{"compound": "cubic cobalt phosphoselenide (CoPSe)", "space_group": "P2₁3", "system": "neutral Co antisite on the Se site, 48-atom cell", "method": "r²SCAN+rVV10", "net spin moment of the cell [μB]": 1, "largest spin moment on one atom [μB]": 1.745}